formula & symmetry & functional & formation energy [eV per atom] & lab value \\
\hline
monoclinic Ac2 Hf1 Mg1 Te6 & P2$_{1}$/c & r²SCAN+rVV10 & -1.44 & - \\
trigonal Ni1 Pt2 & P$\bar{3}$m1 & r²SCAN+rVV10 & -0.13 & - \\
trigonal B14 Ba1 Ge4 K2 N14 & P3 & r2SCAN & -1.15 & - \\
triclinic Pt3 Rh4 Se13 & P1 & r²SCAN+rVV10 & -0.41 & - \\
cubic Sc$_{2}$W$_{3}$O$_{12}$ (scandium tungstate) & P2$_{1}$3 & r2SCAN & -2.79 & Sc2W3O12 (Pbcn): formation enthalpy -4657 kJ/mol, or -2.839 eV/atom \\
cubic Lu$_{3}$Al$_{5}$O$_{12}$ (lutetium aluminium garnet) & Ia$\bar{3}$d & r2SCAN & -3.56 & - \\
tetragonal As4 Cl1 Cu4 Hf8 Na1 Se2 Si8 Te2 & I4/mmm & r²SCAN+rVV10 & -0.84 & - \\
monoclinic Co1 In1 Te2 & C2 & r²SCAN+rVV10 & -0.17 & - \\
tetragonal Al4 Rh1 Sr1 & P4/nbm & r2SCAN & -0.32 & - \\
monoclinic F8 Ge1 Sn1 & C2/m & r2SCAN & -2.57 & - \\
rhombohedral Al17 H3 P18 & R3m & r2SCAN & -0.64 & - \\
monoclinic Bi6 Cl6 Mo1 O9 & C2/m & r²SCAN+D4 & -1.56 & - \\